First-principles data

Cd2ZnBeTe4 (I-4), (001) surface by r²SCAN -> surface formation energy 0.44 J m⁻²
NiAs-type MgTe (#194) by a learned potential, on slabs that it relaxed and DFT didn't -> weighted surface energy ⟨γ⟩ from the Wulff construction (slabs optimised with an ML potential, not with DFT) 0.55 J m⁻², fractional contribution of the dominant facet family to the Wulff surface area, using MLFF-relaxed rather than DFT-relaxed slabs 37 %, equilibrium crystal shape (ECS) flatness (slabs relaxed by ML potential, not DFT) 1.1, elongation of the Wulff construction from slabs optimized with a machine learning interatomic potential but not with DFT 1, Wulff shape sphericity (MLIP-relaxed slabs, no DFT relaxation) 0.96